Crystal & Symmetry & System & Method & Remark & Distance from the Si atom to its nearest neighbour, As (charge +4) [Å] \\
\hline
luzonite Ga$_{0.75}$Al$_{0.25}$As & P$\bar{4}$3m & Si$_\text{i}$, alloy with ordered site occupancies & hybrid DFT (HSE06) & the guest may have taken a host atom's site & 2.36 \\